Computed values

Task: estimate the HSE12 result for the (0001) facet of VRh3 (P6_3/mmc, hexagonal) (6.4 Å slab).
Answer: work function 4.87 eV

Q: What does vdW-DF-cx give for the (10-11) facet of Sc4Ir2Si (R-3m, rhombohedral) (15.4 Å slab)?
A: The work function is 2.17 eV.

Q: What does BEEF-vdW give for the (001) facet of ScCu2Si (Cmcm, orthorhombic) (12.6 Å slab)?
A: The work function is 4.19 eV.

Task: estimate the BLYP result for the (100) surface of CoPTe (P21/c) (11.5 Å film).
Answer: work function 4.34 eV

Task: estimate the TASK result for the (10-11) facet of V4Pt (R-3m, rhombohedral) (10.5 Å slab).
Answer: work function 2.91 eV

Q: What does PBEsol give for a (11-20) film of PdSnSe2 (about 8 Å thick (on the ordered crystal's own axes), with Fe for the outermost Sn)?
A: The work function is 5.16 eV.

Task: estimate the SCAN+rVV10 result for the (11-20) facet of Ba2MgAu (R3m, rhombohedral) (14.2 Å slab).
Answer: work function 2.78 eV

Q: What does HSE06 give for Sn substituting for V in a sheet of PtV2S6 (1 in 6) (remark: doubtful)?
A: The work function is 6.14 eV.